{"compound": "ScAl₃N₄", "space_group": "Cm, no. 8", "method": "r2SCAN", "remark": "signs depend on the cell's orientation", "piezoelectric stress coefficient e31 [C m⁻²]": -0.82, "piezoelectric stress coefficient e32 [C m⁻²]": 0.33, "piezoelectric stress coefficient e33 [C m⁻²]": 0.10, "piezoelectric stress coefficient e35 [C m⁻²]": -0.33}
{"compound": "Ba₃Zn₅In₂O₁₁", "space_group": "F4̄3m, no. 216", "method": "r2SCAN", "remark": "signs depend on the cell's orientation", "piezoelectric stress coefficient e14 [C m⁻²]": 0.40}
{"compound": "AgAl3As2Se2", "space_group": "P-4m2", "method": "r2SCAN", "remark": "signs depend on the cell's orientation", "piezoelectric stress coefficient e15 [C m⁻²]": 0.08, "piezoelectric stress coefficient e31 [C m⁻²]": 0.05}
{"compound": "MgHgZn₂S₄", "space_group": "I4̄2m, no. 121", "method": "r2SCAN", "remark": "signs depend on the cell's orientation", "piezoelectric stress coefficient e14 [C m⁻²]": 0.34, "piezoelectric stress coefficient e36 [C m⁻²]": 0.21}
{"compound": "Ho2Be2SiO7", "space_group": "P-421m", "method": "r2SCAN", "remark": "signs depend on the cell's orientation", "piezoelectric stress coefficient e14 [C m⁻²]": 0.56, "piezoelectric stress coefficient e36 [C m⁻²]": 0.38}
{"compound": "Ag₂B₂SeS₃", "space_group": "C2, no. 5", "method": "r2SCAN", "remark": "signs depend on the cell's orientation", "piezoelectric stress coefficient e34 [C m⁻²]": 0.20, "piezoelectric stress coefficient e36 [C m⁻²]": 0.16}
{"compound": "Mg3Si2O5(OH)4", "space_group": "P31m", "method": "r2SCAN+rVV10 and r2SCAN", "remark": "signs depend on the cell's orientation", "piezoelectric stress coefficient e11 [C m⁻²]": 0.17, "piezoelectric stress coefficient e15 [C m⁻²]": 0.04, "piezoelectric stress coefficient e31 [C m⁻²]": 0.22, "piezoelectric stress coefficient e33 [C m⁻²]": 0.53}
{"compound": "BiMgO₂F", "space_group": "P4mm, no. 99", "method": "r2SCAN", "remark": "signs depend on the cell's orientation", "piezoelectric stress coefficient e15 [C m⁻²]": 1.13, "piezoelectric stress coefficient e31 [C m⁻²]": 0.09, "piezoelectric stress coefficient e33 [C m⁻²]": 1.01}
{"compound": "Sr₄LaO(BO₃)₃", "space_group": "Cm, no. 8", "method": "r2SCAN", "remark": "signs depend on the cell's orientation", "piezoelectric stress coefficient e31 [C m⁻²]": 0.21, "piezoelectric stress coefficient e32 [C m⁻²]": 0.39, "piezoelectric stress coefficient e33 [C m⁻²]": -0.13, "piezoelectric stress coefficient e35 [C m⁻²]": -0.14}
{"compound": "ZnFeO(PO₄)", "space_group": "Cc, no. 9", "method": "r2SCAN+U and HSE06", "remark": "signs depend on the cell's orientation", "piezoelectric stress coefficient e31 [C m⁻²]": -0.52, "piezoelectric stress coefficient e32 [C m⁻²]": -0.51, "piezoelectric stress coefficient e33 [C m⁻²]": -1.98, "piezoelectric stress coefficient e35 [C m⁻²]": 0.98}
{"compound": "Li2CdGeS4", "space_group": "Pmn21", "method": "r2SCAN", "remark": "signs depend on the cell's orientation", "piezoelectric stress coefficient e15 [C m⁻²]": -0.16, "piezoelectric stress coefficient e24 [C m⁻²]": -0.14, "piezoelectric stress coefficient e31 [C m⁻²]": -0.15, "piezoelectric stress coefficient e32 [C m⁻²]": -0.21, "piezoelectric stress coefficient e33 [C m⁻²]": 0.32}
{"compound": "Ca₂TiO(PO₄)₂", "space_group": "Cc, no. 9", "method": "r2SCAN", "remark": "signs depend on the cell's orientation", "piezoelectric stress coefficient e11 [C m⁻²]": -0.38, "piezoelectric stress coefficient e12 [C m⁻²]": -0.18, "piezoelectric stress coefficient e13 [C m⁻²]": -0.75, "piezoelectric stress coefficient e15 [C m⁻²]": -0.37, "piezoelectric stress coefficient e24 [C m⁻²]": -0.06, "piezoelectric stress coefficient e26 [C m⁻²]": 0.05}
{"compound": "wurtzite gallium(III) antimonide", "space_group": "P6₃mc, no. 186", "method": "r2SCAN+rVV10 and r2SCAN", "remark": "signs depend on the cell's orientation", "piezoelectric stress coefficient e15 [C m⁻²]": 0.06, "piezoelectric stress coefficient e31 [C m⁻²]": 0.09, "piezoelectric stress coefficient e33 [C m⁻²]": -0.29}
{"compound": "MgCdSeS", "space_group": "P3m1, no. 156", "method": "r2SCAN+rVV10 and r2SCAN", "remark": "signs depend on the cell's orientation", "piezoelectric stress coefficient e15 [C m⁻²]": -0.19, "piezoelectric stress coefficient e22 [C m⁻²]": 0.01, "piezoelectric stress coefficient e31 [C m⁻²]": -0.21, "piezoelectric stress coefficient e33 [C m⁻²]": 0.48}
{"compound": "SrBiO₂(NO₃)", "space_group": "Cm, no. 8", "method": "r2SCAN", "remark": "signs depend on the cell's orientation", "piezoelectric stress coefficient e11 [C m⁻²]": -0.10, "piezoelectric stress coefficient e12 [C m⁻²]": 0.03, "piezoelectric stress coefficient e13 [C m⁻²]": 0.13, "piezoelectric stress coefficient e15 [C m⁻²]": -0.05, "piezoelectric stress coefficient e24 [C m⁻²]": 0.03, "piezoelectric stress coefficient e26 [C m⁻²]": -0.04}
{"compound": "Mg₂Si₅N₈", "space_group": "Cc, no. 9", "method": "r2SCAN", "remark": "signs depend on the cell's orientation", "piezoelectric stress coefficient e11 [C m⁻²]": 0.02, "piezoelectric stress coefficient e12 [C m⁻²]": 0.22, "piezoelectric stress coefficient e13 [C m⁻²]": 0.20, "piezoelectric stress coefficient e15 [C m⁻²]": 0.03, "piezoelectric stress coefficient e24 [C m⁻²]": 0.16, "piezoelectric stress coefficient e26 [C m⁻²]": 0.02}
{"compound": "Mg₅Te₄S", "space_group": "I4̄m2, no. 119", "method": "r2SCAN+rVV10 and r2SCAN", "remark": "signs depend on the cell's orientation", "piezoelectric stress coefficient e15 [C m⁻²]": -0.18, "piezoelectric stress coefficient e31 [C m⁻²]": -0.22}
{"compound": "Ba4SbAsO", "space_group": "I4mm", "method": "r2SCAN+rVV10 and r2SCAN", "remark": "signs depend on the cell's orientation", "piezoelectric stress coefficient e15 [C m⁻²]": 0.10, "piezoelectric stress coefficient e31 [C m⁻²]": -0.06, "piezoelectric stress coefficient e33 [C m⁻²]": 0.40}
{"compound": "HfZr₃O₈", "space_group": "P1, no. 1", "method": "r2SCAN", "remark": "signs depend on the cell's orientation", "piezoelectric stress coefficient e11 [C m⁻²]": -0.02, "piezoelectric stress coefficient e12 [C m⁻²]": -0.03, "piezoelectric stress coefficient e13 [C m⁻²]": 0.08, "piezoelectric stress coefficient e14 [C m⁻²]": 0.00, "piezoelectric stress coefficient e15 [C m⁻²]": -0.02, "piezoelectric stress coefficient e16 [C m⁻²]": -0.71}
{"compound": "hafnium(IV) oxide (HfO₂)", "space_group": "Pca2₁, no. 29", "method": "r2SCAN", "remark": "signs depend on the cell's orientation", "piezoelectric stress coefficient e15 [C m⁻²]": 0.29, "piezoelectric stress coefficient e24 [C m⁻²]": -0.64, "piezoelectric stress coefficient e31 [C m⁻²]": 1.83, "piezoelectric stress coefficient e32 [C m⁻²]": 1.46, "piezoelectric stress coefficient e33 [C m⁻²]": 1.29}
{"compound": "ZnBeTe₂", "space_group": "Pmn2₁, no. 31", "method": "r2SCAN+rVV10 and r2SCAN", "remark": "signs depend on the cell's orientation", "piezoelectric stress coefficient e15 [C m⁻²]": 0.04, "piezoelectric stress coefficient e24 [C m⁻²]": 0.01, "piezoelectric stress coefficient e31 [C m⁻²]": 0.04, "piezoelectric stress coefficient e32 [C m⁻²]": 0.05, "piezoelectric stress coefficient e33 [C m⁻²]": -0.18}
{"compound": "Ca₃LaP₃", "space_group": "P2₁3, no. 198", "method": "r2SCAN", "remark": "signs depend on the cell's orientation", "piezoelectric stress coefficient e14 [C m⁻²]": 0.28}
{"compound": "CaY₄S₇", "space_group": "Cm, no. 8", "method": "r2SCAN", "remark": "signs depend on the cell's orientation", "piezoelectric stress coefficient e31 [C m⁻²]": -0.42, "piezoelectric stress coefficient e32 [C m⁻²]": 0.02, "piezoelectric stress coefficient e33 [C m⁻²]": -0.19, "piezoelectric stress coefficient e35 [C m⁻²]": -1.14}
{"compound": "Zn2Sn3O8", "space_group": "P63mc", "method": "r2SCAN", "remark": "signs depend on the cell's orientation", "piezoelectric stress coefficient e15 [C m⁻²]": -0.15, "piezoelectric stress coefficient e31 [C m⁻²]": -0.19, "piezoelectric stress coefficient e33 [C m⁻²]": -0.17}
{"compound": "InGa₂F₉", "space_group": "P321, no. 150", "method": "r2SCAN", "remark": "signs depend on the cell's orientation", "piezoelectric stress coefficient e11 [C m⁻²]": 0.31, "piezoelectric stress coefficient e14 [C m⁻²]": -0.25}
{"compound": "4H-gallium monoselenide", "method": "r2SCAN+rVV10 and r2SCAN", "remark": "signs depend on the cell's orientation", "piezoelectric stress coefficient e15 [C m⁻²]": 0.01, "piezoelectric stress coefficient e31 [C m⁻²]": 0.00, "piezoelectric stress coefficient e33 [C m⁻²]": 0.01}
{"compound": "BaAg₂SnSeS₃", "space_group": "P1, no. 1", "method": "r2SCAN+rVV10 and r2SCAN", "remark": "signs depend on the cell's orientation", "piezoelectric stress coefficient e31 [C m⁻²]": 0.09, "piezoelectric stress coefficient e32 [C m⁻²]": -0.04, "piezoelectric stress coefficient e33 [C m⁻²]": -0.04, "piezoelectric stress coefficient e34 [C m⁻²]": -0.03, "piezoelectric stress coefficient e35 [C m⁻²]": -0.09, "piezoelectric stress coefficient e36 [C m⁻²]": 0.08}
{"compound": "Sr2Al2GeO7", "space_group": "P21", "method": "r2SCAN", "remark": "signs depend on the cell's orientation", "piezoelectric stress coefficient e34 [C m⁻²]": -0.01, "piezoelectric stress coefficient e36 [C m⁻²]": 0.29}
{"compound": "tin hexaselenohypodiphosphate (Sn₂P₂Se₆)", "space_group": "Pc, no. 7", "method": "r2SCAN+rVV10 and r2SCAN", "remark": "signs depend on the cell's orientation", "piezoelectric stress coefficient e11 [C m⁻²]": -0.58, "piezoelectric stress coefficient e12 [C m⁻²]": -0.62, "piezoelectric stress coefficient e13 [C m⁻²]": -0.31, "piezoelectric stress coefficient e15 [C m⁻²]": 0.51, "piezoelectric stress coefficient e24 [C m⁻²]": 0.37, "piezoelectric stress coefficient e26 [C m⁻²]": -0.22}
{"compound": "AgAlTeSe", "space_group": "I2₁2₁2₁, no. 24", "method": "r2SCAN+rVV10 and r2SCAN", "remark": "signs depend on the cell's orientation", "piezoelectric stress coefficient e14 [C m⁻²]": 0.25, "piezoelectric stress coefficient e25 [C m⁻²]": 0.24, "piezoelectric stress coefficient e36 [C m⁻²]": 0.06}
{"compound": "CaMnOSe", "space_group": "Cmc21", "method": "r2SCAN and HSE06", "remark": "signs depend on the cell's orientation", "piezoelectric stress coefficient e15 [C m⁻²]": -0.27, "piezoelectric stress coefficient e24 [C m⁻²]": -0.34, "piezoelectric stress coefficient e31 [C m⁻²]": -0.15, "piezoelectric stress coefficient e32 [C m⁻²]": -0.25, "piezoelectric stress coefficient e33 [C m⁻²]": 0.15}
{"compound": "BaP", "space_group": "P6̄2m, no. 189", "method": "r2SCAN+rVV10 and r2SCAN", "remark": "signs depend on the cell's orientation", "piezoelectric stress coefficient e11 [C m⁻²]": -0.11}